At the r2SCAN+U level, K2FeGeSi2O9 (P21/m) shows a volume of 13.1 Å³ per atom.
According to a fit to the RPA's screening (on r2SCAN's bands), HgAl₂SiO₆ (C2) has an inverse range of the screening of 1.42 Å⁻¹.
According to r2SCANh, Zn₇Be₂₄GeTe₃₂ (Cm) has a net moment of 0.00 μB per atom.
According to DFT (r2SCAN), the (11-20) surface of TiVMo (P3m1) has a surface energy of 2.40 J/m².
At the r2SCAN+rVV10 level, the (001) surface of BaSrCdMoO6 (P21) (against: GaAs) (remark: from the mean of two faces 2.3 eV apart; about 1.6 eV more on a face of like energy) shows a semilocal ionisation energy of 5.27 eV and a semilocal electron affinity of 2.49 eV.
At the DFT (r2SCAN) level, actinium fluoride (P6₃/mmc) shows a volume of 15.2 Å³ per atom.
At the the study of adsorption in HSE06 (starting from r2SCAN's structures) level, the (010) surface of MgSiAs2 (Pna21) (slab: large) shows an adsorption energy of H by HSE06 of 0.30 eV.
At the DFT (r2SCAN) level, the (010) surface plane of TaMo₅N₉ (Cm) shows a work function of 3.97 eV.
According to r2SCAN+rVV10, CsLa₃SnTe₃ (Pm3̄m) has a net moment of 0.00 μB per atom.
At the DFT (PBEsol) level, CsY₃Te₄ (R3̄m) shows a shear modulus of 19 GPa and a Young's modulus of 49 GPa.
At the DFT (r2SCAN) level, the (211) surface of BaAu4In4 (P42/nmc) shows a surface energy of 0.64 J/m².
At the hybrid DFT (HSE06) level, Na₂InTi(PO₄)₃ (Cc) shows a computed least direct gap of 4.16 eV and a computed band gap with spin-orbit coupling of 4.15 eV.
At the r2SCAN+U level, ZnFe₂(SeO₃)₄ (Pc) shows a largest atomic moment of 3.99 μB, a magnetisation of 0.00 T and a lead of parallel spins over the best other order of -16 meV per magnetic atom.
According to DFT (r2SCAN), Ca₂BeZn₃P₄ (C2/m) has a shear modulus of 53 GPa and a Young's modulus of 129 GPa.
At the DFT (r2SCAN) level, FeTiMo₁₅S₃₁ (P1) (remark: the magnetic order is undecided) shows a net moment of 0.06 μB per atom.
According to the study of adsorption in HSE06 (starting from r2SCAN+rVV10's structures), the (101̄) surface plane of Na₂ZrSnTe₄ (P2/c) (slab: large) has an adsorption energy of CO by HSE06 of -0.63 eV.
According to DFT (r2SCAN), the (101) surface plane of Li₂PdGeO₄ (Pnnm) has a surface energy of 0.81 J/m².
According to r2SCAN+rVV10, the (201) surface plane of downeyite (selenium dioxide) has a surface energy of 0.38 J/m².
According to DFT (r2SCAN), AgNi₂AlO₆ (C2/m) has a net moment of 0.00 μB per atom.
According to DFT (r2SCAN), the (110) surface of MgNi3N (Pm-3m) (no spin) has a work function of 4.46 eV.
According to DFT (r2SCAN), the (112) surface of Ba2Si5N8 (Pmn21) (remark: may be polar) has a surface energy of 1.91 J/m².
At the DFT (r2SCAN) level, the (110) surface plane of ZrPt₁₂ (I4/mmm) (remark: perhaps lowered by a distortion) shows a surface energy of 1.26 J/m².
At the DFT (PBEsol) level, CsNb₅W₄Si₁₈N₃₆ (P6̄) shows an energy of formation of -1.13 eV per atom.
According to r2SCAN+rVV10, the (010) surface plane of Hf₃Ge₇TcSiF₃₂ (Pm) has a surface energy of 0.25 J/m².